Calculated properties

Rb₂AgHgF₆ in Fm3̄m, cubic by DFT (r2SCAN) -> unscreened plasma frequency 1.40 eV, r.m.s. Fermi speed 2.47 ×10⁵ m/s, electrical resistivity times electron MFP 63.7 ×10⁻¹⁶ Ω m²
SrNiPuS₃ in Cmcm, orthorhombic by DFT (r2SCAN) -> unscreened plasma frequency 0.79 eV, r.m.s. Fermi speed 0.97 ×10⁵ m/s, electrical resistivity times electron MFP 95.3 ×10⁻¹⁶ Ω m², minimum plasma frequency 0.33 eV, largest principal value of ωp 1.14 eV, product of bulk resistivity and mean free path (ρ0λ) along the optimal axis 46.3 ×10⁻¹⁶ Ω m²